At the r2SCAN level, As substituting for Sb (next to 3 Ga and 1 In) in InGa3PSb3 in P1 (1 in 12) shows a substitution energy of -0.48 eV.
At the PBEsol level, a neutral vacant C site in CTaTi in P3m1 (27-atom cell, from the pure elements) shows a formation energy E_f of 2.41 eV.
According to HSE06, N2OTaY in Pmc21 has a θ_D from the mean sound velocity of 430.7 K.
According to mBEEF, PtTe in P42/mmc (remark: doubtful: it includes the strain energy of another functional's geometry) has a heat of formation of -0.41 eV/atom.
According to optB88-vdW, Co2Fe3Pd in P4/mmm has a DOS within ~0.2 eV of E_F of 0.808 states/eV per atom, a spin polarisation near the Fermi level of -66.34 % and a maximum local spin moment of 2.853 μB.
At the r2SCAN level, the AsIrSb (001) surface in P21/c (14.7 Å film) shows an average nearest-neighbor distance of 2.481 angstrom, a slab thickness d between the centres of the outermost atoms of 12.90 angstrom and a shortest nearest-neighbor distance of 2.364 angstrom.
At the vdW-DF2 level, the Ba2GaPdRh (100) surface in P4/nmm (8.9 Å film) shows a WF of 2.20 eV.
At the HSE06 level, HfTi2Cu3Ga3 in Amm2 shows a DOS within ~0.4 eV of E_F of 0.303 states/eV per atom and a mixing energy relative to HfCuGa and TiCuGa in the P-62m structure of 5.062 meV per atom.
At the HSE06 level, the CoPPd (100) surface in P4/nmm (8.9 Å film) (remark: doubtful: it includes the strain energy of another functional's geometry) shows a surface energy γ of 1.83 J/m².
At the HSE06 level, the (001) surface of Zr2CoGe in P21/m (6.9 Å film) shows a WF of 2.92 eV.
According to HSE06, the (010) surface of magnesium ditelluride (MgTe2) in Pnnm (17.6 Å film) has a surface energy γ of 0.29 J/m².
At the HSE06 level, Ag3BaCaO6Sr in Cm shows a B_0 of 90 GPa.
According to PET-OMat-S (machine-learned potential), substitutional Te on the Bi site in Au3Bi2KRb2 in R-3m (1 in 8) has a substitution energy of -0.75 eV.
According to vdW-DF-cx, CdHgZn2S4 in I-4 has a Voigt–Reuss–Hill shear modulus of 21.16 GPa, an E_VRH of 57.17 GPa, a maximum zone-centre vibrational frequency of the computational cell of 316.6 cm-1, a mixing energy relative to HgZnS2 and CdZnS2 in the I-42d structure of -0.353 meV per atom, a polycrystalline Poisson's ratio ν (Hill average) of 0.351 and a polycrystalline longitudinal sound velocity of 4.196 km s⁻¹.
According to PBEsol, the (10-10) surface of MgLa3Zn4 in R-3m (5.8 Å film) has a surface energy γ of 1.01 J/m².
At the PBEsol level, a neutral Pd vacancy (next to 2 S and 2 Se) in Pd2SeS3 in P21 (24-atom cell) shows a DOS within ~0.4 eV of E_F of 0.288 states/eV per atom.